First-principles data

| Compound | Case | Theory | Remark | Reaction energy including product desorption, relative to the separated reactants [eV] |
|---|---|---|---|---|
| OH-terminated amorphous HfO₂ (6.7 OH nm⁻²) | reaction [C3H4F3S]* + HfCl4 → Cl* + [C3H4F3S]HfCl3 at a full inhibitor layer of CF3C2H4SH (bound by CF3C2H4SH + OH* → C3H4SF3* + H2O; 3.3 per nm²), less one molecule per cell,, 1.19 nm² cell | optB88-vdW//r2SCAN+rVV10 | not checked against measurements; one patch of a glass that a learned potential made | 0.75 |